Calculated properties

compound & symmetry & case & theory & remark & result \\
\hline
Fe4Cu3NdO12 & Im-3 & at 600 K & r2SCAN+U & - & median mean free path (MFP) of heat-conducting phonons 41 nm; median group velocity v$_g$ of the heat carriers 3.8 km/s; median phonon scattering time for heat-carrying modes 11 ps \\
rock-salt BaO & - & F-for-O substitution, at the chemical potential limit most favorable to the defect & r2SCAN with HSE06 band edges & further charges may be stable & formation energy with the Fermi level at midgap -1.43 eV \\
HfTiO4 & P-1 & interstitial Ti, in the growth that favours it most & r2SCAN with HSE06 band edges & further charges may be stable & formation energy with the Fermi level at midgap -1.78 eV \\
CuIn$_2$AsTe$_2$ & I$\bar{4}$m2, tetragonal & - & GW (G0W0 from HSE06) & - & calculated E$_g$ (direct) 0.78 eV \\
MgMn$_2$SnO$_6$ & R3, rhombohedral & - & r2SCAN+U & - & square root of the per-axis mean-square displacement (MSD) of Mg at 0 K 0.051 Å; square root of the per-axis mean-square displacement (MSD) of Mn at 0 K 0.038 Å; square root of the per-axis mean-square displacement (MSD) of Sn at 0 K 0.030 Å; square root of the per-axis mean-square displacement (MSD) of O at 0 K 0.053 Å \\
Rh$_2$MnAl & P4/mmm, tetragonal & - & r2SCAN + spin-orbit coupling & - & μ$_{orb}$ of Rh (spins ∥ c) -0.003 Bohr magnetons; μ$_{orb}$ of Mn (spins ∥ c) 0.020 Bohr magnetons; orbital magnetic moment of rhodium with spins along the a axis 0.001 Bohr magnetons; orbital magnetic moment of manganese with spins along the a axis 0.021 Bohr magnetons \\
TiFeP & Pnma & - & r²SCAN & - & Curie-Weiss temperature θ$_{CW}$ 255 K \\
ZnTiF$_6$ & R$\bar{3}$, rhombohedral & antisite Zn on the Ti sublattice, at the chemical potential limit most favorable to the defect & r2SCAN with HSE06 band edges & further charges may be stable & formation energy with the Fermi level at midgap 1.38 eV \\
WCrRh$_6$ & P$\bar{6}$m2, hexagonal & - & r2SCAN + spin-orbit coupling & - & μ$_{orb}$ of Cr (spins ∥ c) 0.021 Bohr magnetons; orbital magnetic moment of chromium with spins along the a axis 0.006 Bohr magnetons \\
MgAl$_2$Se$_4$ & I$\bar{4}$2m, tetragonal & - & r2SCAN and r2SCAN+rVV10 & signs depend on the cell's orientation & r$_{63}$^el 0.93 pm/V; r$_{41}$^el 0.99 pm/V \\
Sr$_3$Ag$_2$Au & Cmmm, orthorhombic & Mössbauer signal from 197Au nuclei & r²SCAN & - & Au quadrupole splitting -0.35 mm/s; principal EFG component V$_{zz}$ at the Au site -2.92 ×10²¹ V/m²; η$_Q$(Au) 0.91 \\
TaVPt$_2$ & Cmmm, orthorhombic & - & r2SCAN + spin-orbit coupling & - & orbital magnetic moment of vanadium with spins along [1 −0.03 0] 0.020 Bohr magnetons; orbital magnetic moment of vanadium with spins along [0.07 1 0] -0.025 Bohr magnetons \\
CaLaSb & I4/mmm & - & r2SCAN+rVV10 & - & principal EFG component V$_{zz}$ at the Ca site 0.93 ×10²¹ V/m²; η$_Q$(Ca) 0.90; Ca quadrupolar coupling constant C$_Q$ (absolute value) 0.914 MHz; highest zero-field quadrupole resonance frequency of the Ca nuclei 0.179 MHz; principal EFG component V$_{zz}$ at the La site 1.16 ×10²¹ V/m²; La quadrupolar coupling constant C$_Q$ (absolute value) 5.78 MHz \\
Mg$_2$P$_2$Se$_6$ & R$\bar{3}$, rhombohedral & As-for-Se substitution & HSE06 & - & (+1/0) thermodynamic transition level above the valence band edge 0.42 eV; (+1/0) thermodynamic transition level below the conduction band edge 2.59 eV; (0/-1) thermodynamic transition level above the valence band edge 1.21 eV; (0/-1) thermodynamic transition level below the conduction band edge 1.79 eV \\
Eu2H2IBr & P4mm & - & r2SCAN + spin-orbit coupling & - & magnetic anisotropy energy density 1.31 MJ/m³; magnetic anisotropy ΔE 0.55 meV per magnetic atom; anisotropy field 2.7 T; dimensionless magnetic hardness (κ) 1.05; theoretical limit of the magnetic energy product (BH)_max 296 kJ/m³ \\
Ca$_8$Pt$_2$Au & Cm, monoclinic & Mössbauer signal from 197Au nuclei & r²SCAN & - & Au quadrupole splitting 1.11 mm/s; principal EFG component V$_{zz}$ at the Au site 9.15 ×10²¹ V/m²; η$_Q$(Au) 0.98 \\
Y$_3$MgAgAu$_2$Cd$_2$ & Amm2, orthorhombic & - & r²SCAN & - & principal EFG component V$_{zz}$ at the Au site 21.2 ×10²¹ V/m²; η$_Q$(Au) 0.18; Au quadrupolar coupling constant C$_Q$ (absolute value) 281 MHz; highest zero-field quadrupole resonance frequency of the Au nuclei 141 MHz \\
Nb$_2$AuSn & P4/mmm, tetragonal & - & r²SCAN & - & principal EFG component V$_{zz}$ at the Au site -26.7 ×10²¹ V/m²; η$_Q$(Au) 0.00 \\
SrGa12O19 & P63/mmc & holes & HSE06 & - & (PF/τ)_max (300 K) 14 ×10¹⁰ W/(m K² s); (PF/τ)_max (600 K) 20 ×10¹⁰ W/(m K² s); (PF/τ)_max (900 K) 20 ×10¹⁰ W/(m K² s) \\
EuTa$_2$O$_6$ & P4/mmm, tetragonal & - & r2SCAN+U & - & AFM–PM transition temperature T$_N$ 2.2 K; mean-field transition temperature T$_{MF}$ 3.4 K; Curie-Weiss temperature θ$_{CW}$ 1.8 K \\
1:2 ordered perovskite Ba$_3$MgNb$_2$O$_9$ & - & Co-for-Mg substitution, at the chemical potential limit most favorable to the defect & r2SCAN with HSE06 band edges & further charges may be stable & formation energy with the Fermi level at midgap -0.01 eV \\
Mn$_6$FeIr & P4/mmm, tetragonal & Mössbauer signal from 193Ir nuclei & r²SCAN & - & Ir quadrupole splitting -0.78 mm/s; principal EFG component V$_{zz}$ at the Ir site -4.90 ×10²¹ V/m²; η$_Q$(Ir) 0.46 \\
PtAgAuZn & P4mm, tetragonal & - & r²SCAN & - & principal EFG component V$_{zz}$ at the Pt site 14.1 ×10²¹ V/m²; η$_Q$(Pt) 0.00; principal EFG component V$_{zz}$ at the Au site 7.65 ×10²¹ V/m²; η$_Q$(Au) 0.00 \\
ordered Hf$_{0.75}$Zr$_{0.25}$O$_2$ & P1, triclinic & Fe-for-Hf substitution, Wyck. 1a, frac. coords. 0.53 0.5 0.94, most defect-favoring growth limit & r2SCAN with HSE06 band edges & - & formation energy with the Fermi level at midgap 0.36 eV \\
Sn$_2$O$_3$ & R$\bar{3}$, rhombohedral & S-for-O substitution & r2SCAN+rVV10 with HSE06 band edges & - & ΔE$_b$ (classical, nonradiative hole capture, q = -2) 0.31 eV \\
Cs2InVBr6 & Fm-3m & - & r2SCAN + spin-orbit coupling & - & orbital magnetic moment of vanadium with spins along [−0.02 −0.02 1] -0.018 Bohr magnetons; orbital magnetic moment of bromine with spins along [−0.02 −0.02 1] 0.002 Bohr magnetons; orbital magnetic moment of vanadium with spins along [1 1 0.04] -0.043 Bohr magnetons; orbital magnetic moment of bromine with spins along [1 1 0.04] 0.002 Bohr magnetons \\
LiPb(CO$_3$)$_2$ & R$\bar{3}$, rhombohedral & - & r²SCAN & - & E$_{hull}$ 49 meV per atom; cohesion energy 5.18 eV per atom; mass per unit volume 5.04 g/cm^3; formation energy per atom including spin-orbit coupling -1.479 eV per atom \\
K$_2$TcI$_2$Cl$_4$ & C2/m, monoclinic & - & r2SCAN + spin-orbit coupling & - & magnetic anisotropy energy density 0.0002 MJ/m³; magnetic anisotropy ΔE 0.0003 meV per magnetic atom \\
BaCoN$_3$ & C2/m, monoclinic & 300 K & r²SCAN & - & four-phonon share of heat-carrying phonon scattering in per cent 10; coherence contribution to lattice thermal conductivity in percent 7 \\
Sr$_2$Ir$_3$PtGe$_4$ & P$\bar{4}$m2, tetragonal & - & r²SCAN & - & principal EFG component V$_{zz}$ at the Pt site 6.64 ×10²¹ V/m²; η$_Q$(Pt) 0.00 \\
Sn$_2$O(CN$_2$) & Pccn, orthorhombic & - & HSE06 + spin-orbit coupling & - & thermopower of the undoped material at 900 K assuming DOS-proportional scattering 215 μV K⁻¹ \\
Pd$_2$PtBi$_2$ & R$\bar{3}$m, rhombohedral & - & r²SCAN & - & principal EFG component V$_{zz}$ at the Pt site -14.3 ×10²¹ V/m²; η$_Q$(Pt) 0.00 \\